DFT-r2SCAN gives cubic FeCrVSi (F-43m, no. 216) (remark: doubtful) a density of states within about 0.2 eV of the Fermi level of 0.506 states/eV per atom, a mean Fermi velocity of 2.412 10⁵ m/s, a spin polarisation near the Fermi level of -99.78 %, a shear modulus (Hill average) of 129.8 GPa, a Young's modulus (Hill average) of 329.8 GPa and an elastic constant C11 of 376.5 GPa. r²SCAN+SOC predicts that orthorhombic ruthenium monoboride (Immm, no. 71) has a density of states within about 0.2 eV of the Fermi level of 0.295 states/eV per atom and a mean Fermi velocity of 6.455 10⁵ m/s. optB88-vdW predicts that the (0001) facet of trigonal Ni7Fe2 (P-31m, no. 162) (d_slab = 6.0 Å) has a density of states within about 0.2 eV of the Fermi level of 1.232 states/eV per atom, a spin polarisation near the Fermi level of -72.65 % and a largest spin moment on one atom of 2.634 μB. DFT-HSE06 gives rhombohedral CuPt3 (R-3m, no. 166) a density of states within about 0.2 eV of the Fermi level of 0.787 states/eV per atom and a mean Fermi velocity of 5.638 10⁵ m/s. DFT-r2SCAN predicts that the (001) surface of LaPdGe2 (Cmcm) (8.8 Å film) has a density of states within about 0.2 eV of the Fermi level of 0.440 states/eV per atom. OFR2 gives tetragonal In4AuTi5 (P4/mmm, no. 123) a density of states within about 0.2 eV of the Fermi level of 0.839 states/eV per atom. DFT-PBEsol predicts that LaIrIn2 (Cmcm) has a density of states within about 0.2 eV of the Fermi level of 0.520 states/eV per atom. DFT (LDA) predicts that the (100) facet of tetragonal Al4NiLa2Ge2 (I4/mmm, no. 139) (d_slab = 6.3 Å) has a density of states within about 0.2 eV of the Fermi level of 0.468 states/eV per atom. optB88-vdW predicts that the (001) facet of monoclinic WTa2Ge3Si3 (C2, no. 5) (d_slab = 19.8 Å) has a density of states within about 0.2 eV of the Fermi level of 0.462 states/eV per atom. DFT-PBEsol predicts that the (100) facet of tetragonal Ni2ZrSi2 (I4/mmm, no. 139) (d_slab = 9.3 Å) has a density of states within about 0.2 eV of the Fermi level of 0.723 states/eV per atom. DFT-HSE06 predicts that tetragonal Sn2Rh (I4/mcm, no. 140) has a density of states within about 0.2 eV of the Fermi level of 0.328 states/eV per atom. r²SCAN+rVV10 gives monoclinic IrV9 (C2/m, no. 12) a density of states within about 0.2 eV of the Fermi level of 1.126 states/eV per atom. DFT-r2SCAN predicts that the (100) facet of tetragonal In3PtBa (P4/nmm, no. 129) (d_slab = 9.6 Å) has a density of states within about 0.2 eV of the Fermi level of 0.557 states/eV per atom. r²SCAN+D3(BJ) predicts that the (100) surface of TiTaCu (P4/nmm) (6.4 Å film) has a density of states within about 0.2 eV of the Fermi level of 0.923 states/eV per atom. EV93 gives the (11-20) facet of trigonal Mo2VTiN4 (P3m1, no. 156) (d_slab = 4.2 Å) a density of states within about 0.2 eV of the Fermi level of 0.488 states/eV per atom. r²SCAN+SOC gives the (10-10) facet of hexagonal In3Au2PtY3 (P-62m, no. 189) (d_slab = 13.3 Å) (remark: doubtful) a density of states within about 0.2 eV of the Fermi level of 0.628 states/eV per atom. SOGGA gives the (100) facet of tetragonal CuRhScSi2 (I-4m2, no. 119) (d_slab = 7.7 Å) a density of states within about 0.2 eV of the Fermi level of 0.585 states/eV per atom. DFT-PBEsol predicts that the (001) surface of MoSi2 (Pnma) (16.7 Å film) has a density of states within about 0.2 eV of the Fermi level of 0.192 states/eV per atom. DFT (LDA) gives the (111) facet of cubic Cu2P (Fm-3m, no. 225) (d_slab = 15.6 Å) a density of states within about 0.2 eV of the Fermi level of 0.440 states/eV per atom. DFT-r2SCAN predicts that the (10-10) surface of Zr3Rh2NiGa3 (P-62m) (12.3 Å film) has a density of states within about 0.2 eV of the Fermi level of 0.582 states/eV per atom. DFT (LDA) gives a (001) slab of manganese disilicide (≈15 Å thick, Si → Sn substitution at the outermost Si sites) a density of states within about 0.2 eV of the Fermi level of 0.577 states/eV per atom, a spin polarisation near the Fermi level of 45.92 % and a largest spin moment on one atom of 0.559 μB. HISS gives the (110) surface of WRu3CoSi5 (P4mm) (6.2 Å film) a density of states within about 0.2 eV of the Fermi level of 0.384 states/eV per atom. DFT-HSE06 predicts that a (100) slab of Cd2Cu9Ca (≈8 Å thick, Cd → Ag substitution at the outermost Cd sites) has a density of states within about 0.2 eV of the Fermi level of 0.283 states/eV per atom. SOGGA gives tetragonal PtWNb6 (I4/mmm, no. 139) a density of states within about 0.2 eV of the Fermi level of 0.752 states/eV per atom.